NiPdSi4 in P4/mmm by PET-OMat-S (machine-learned potential) (remark: doubtful: the cell and its end members may not have kept one structure) => energy of mixing from NiSi2 and PdSi2 in the Fm-3m structure 12.89 meV/atom